With r²SCAN, we obtain for a Zn atom (bonded to 3 O; to 4 O without the defect; 1.51 Å from the defect) at an O vacancy (charge 0; the missing O was bonded to 4 Zn; nearest metals Zn at 1.5 Å, Zn at 1.5 Å, Zn at 1.9 Å, Zn at 2.4 Å and Zn at 3.4 Å) in gallium zinc oxide (amorphous, 1 Ga per 5 Zn) (remark: such values missed their lab check; a learned potential made the glass) a ⁶⁷Zn C_Q of 11.6 MHz and an EFG tensor asymmetry of 0.52.